Calculated properties

With HSE06 hybrid DFT, we obtain for neutral Hf_i in HfZrInAl [P4mm] (simulation box of 32 atoms) a density of states within about 0.4 eV of the Fermi level of 0.494 states/eV per atom. Calculations on a neutral Ba vacancy in BaAlSnH [P3m1] (36-atom cell) with TASK (remark: doubtful: the moment doesn't fit the electron count, so bands are partly filled on this k-mesh) yield a calculated widest gap near the Fermi level of 1.227 eV and a calculated gap between filled and empty levels of 0.000 eV. Calculations on a Mo3IrPt2(100) slab [P2/m] (film 9.7 angstroms in thickness) with DFT-LDA yield a density of states within about 0.2 eV of the Fermi level of 0.832 states/eV per atom. Calculations on Ba2CaAg2S4 [C2/m] with r2SCAN meta-GGA yield a calculated band gap of 1.87 eV. With rMS-RPBEl, we obtain for a (11-20)-oriented slab of VO (vanadium monoxide) (thickness ≈ 9 Å, S substituted for the outermost O) (remark: doubtful: the cells may be in different spin or electronic states, so their differences needn't come from the stated change) a density of states within about 0.2 eV of the Fermi level of 0.646 states/eV per atom. Calculations on Mg5CdS6 [C2/m] with HSE06 hybrid DFT yield a volume of 18.0 Å³ per atom. Calculations on Fe3In [P63/mmc] with MACE-MPA-0 (machine-learned potential) yield a volume of 14.3 Å³ per atom. With mBEEF, we obtain for Mg2Ge2SbAs3 [C2] a mean electron mass of 0.10 electron masses.